Computed values

With DFT (r2SCAN), we obtain for Hg<sub>2</sub>MgSeTe<sub>2</sub> (P3m1) (remark: doubtful: the gap is so narrow that the bands may be inverted) a mean electron mass of 0.03 electron masses.
With TASK, we obtain for MoCl<sub>6</sub> (P-31m) (pressure: 0.5 GPa) a mean electron mass of 1.26 electron masses.
Calculations on C2H10N2OS3W (P21/c) with DFT (LDA) yield a mean electron mass of 2.97 electron masses.
Calculations on NaInS<sub>2</sub> (I-42d) with OFR2 yield a mean electron mass of 0.29 electron masses.
Calculations on GaAl<sub>4</sub>As<sub>4</sub>Sb (Imm2) with DFT (r2SCAN) yield a mean electron mass of 0.19 electron masses.
With rev-vdW-DF2, we obtain for AgC6F5 (Cmcm) a mean electron mass of 1.44 electron masses.
With HLE17, we obtain for SbNO (I2<sub>1</sub>2<sub>1</sub>2<sub>1</sub>) (ε = -4.5% along [001], all other strain components zero) a mean electron mass of 0.66 electron masses.
With HSE06+D3, we obtain for C<sub>10</sub>H<sub>10</sub>F<sub>6</sub>ClN<sub>2</sub>P (C2/m) (+3% shear, axes [100] and [010]) a mean electron mass of 3.43 electron masses.
With rSCAN, we obtain for InPF<sub>6</sub> (R-3) a mean electron mass of 0.75 electron masses.
Calculations on CO<sub>2</sub> (carbon dioxide) (P4<sub>2</sub>/mnm) (pressure: 1.5 GPa) with rVV10 yield a mean electron mass of 0.74 electron masses.
With GLLB-SC, we obtain for Cd<sub>2</sub>HgZnTe<sub>4</sub> (Cm) a mean electron mass of 0.05 electron masses.
Calculations on LaLuO3 (P3m1) with AM05 yield a mean electron mass of 1.10 electron masses.
With DFT (r2SCAN), we obtain for Pb<sub>3</sub>Cd<sub>2</sub>S<sub>5</sub> (I4/mmm) (ε<sub>biax</sub> = +1.5% in the (100) plane, all other strains zero) a mean electron mass of 0.28 electron masses.
Calculations on fcc Xe (Fm-3m) with HSE12 yield a mean electron mass of 0.40 electron masses.
With rVV10, we obtain for C2Cl4N3As (Cmcm) (on the lattice of C2Cl4N3P) a mean electron mass of 1.26 electron masses.
Calculations on YbFCl (P4/nmm) with DFT (PBEsol) (remark: doubtful: two programs disagree under PBEsol) yield a mean electron mass of 0.48 electron masses.